First-principles data

GdV2O4 (space group Pnma)
functional: HSE
ΔHf: -2.95 eV/atom

Ti3V (space group Pmmn), no spin
functional: r²SCAN
ΔHf: 0.09 eV/atom

Tl4SeI2 (space group Pbam)
functional: r²SCAN+rVV10
ΔHf: -0.55 eV/atom

TiIrO4 (space group Cmmm)
functional: r²SCAN
ΔHf: -2.07 eV/atom

Ca5TeS4 (space group I4/mmm)
functional: r²SCAN
ΔHf: -2.29 eV/atom

TiTaAlC (space group P63mc)
functional: r²SCAN
ΔHf: -0.73 eV/atom

V2FeSi (space group Ama2)
functional: r²SCAN
ΔHf: -0.41 eV/atom

HfTi5N5 (space group Cm)
functional: r²SCAN
ΔHf: -1.82 eV/atom

TeSe (space group P3121)
functional: optB86b-vdW
ΔHf: -0.02 eV/atom

AgCuI2 (space group I-42d)
functional: r²SCAN
ΔHf: -0.25 eV/atom

LaMg2Ni9 (space group R-3m)
functional: r²SCAN
ΔHf: -0.19 eV/atom

Ga4TeSe3 (space group P6_3mc)
functional: r²SCAN+rVV10
ΔHf: -0.58 eV/atom

BP4S3Br3 (space group P2_1/m)
functional: r²SCAN+D4
ΔHf: -0.32 eV/atom

PdSn (space group Pnma)
functional: r²SCAN
ΔHf: -0.50 eV/atom

rucklidgeite (PbBi2Te4)
functional: r²SCAN+rVV10
ΔHf: -0.33 eV/atom
experiment: formation enthalpy -150 kJ/mol

Sr4Bi2O (space group I4mm)
functional: r²SCAN0
ΔHf: -1.78 eV/atom

Ti3MoGa2 (space group Cmmm)
functional: r²SCAN
ΔHf: -0.49 eV/atom

Ti2TaMo2 (space group I4/mmm)
functional: r²SCAN+rVV10
ΔHf: -0.08 eV/atom

CuGeSiP3 (space group Cc)
functional: r²SCAN
ΔHf: -0.21 eV/atom

KC6O3NH4 (space group P2_1/c)
functional: HSE06+D3
ΔHf: -0.33 eV/atom

Li3YBi2 (space group P-3m1)
functional: rev-vdW-DF2
ΔHf: -0.72 eV/atom

WC-type VN (space group P-6m2)
functional: r²SCAN
ΔHf: -1.35 eV/atom
experiment: VN (B1, Fm-3m): formation enthalpy -217.3 kJ/mol

CaSb2F8 (space group C2)
functional: r²SCAN+rVV10
ΔHf: -2.95 eV/atom

RaMn2As2 (space group I4/mmm)
functional: r²SCAN
ΔHf: -0.95 eV/atom

Nb4GaC3 (space group P63/mmc)
functional: r²SCAN
ΔHf: -0.66 eV/atom

CuZn2GaTe4 (space group I-42m)
functional: r²SCAN+rVV10
ΔHf: -0.42 eV/atom

CoTi5Se10 (space group P-1)
functional: r²SCAN
ΔHf: -1.22 eV/atom

MnCo (space group Pm-3m)
functional: r²SCAN
ΔHf: -0.12 eV/atom

Mg2FeO4 (space group Cmmm)
functional: r²SCAN+U
ΔHf: -2.30 eV/atom

Rh3B (space group Pnma)
functional: r²SCAN
ΔHf: -0.20 eV/atom

K2SnAs2Se6 (space group P-3)
functional: r²SCAN+rVV10
ΔHf: -0.66 eV/atom

MgNi4O8 (space group R-3m)
functional: HSE
ΔHf: -1.19 eV/atom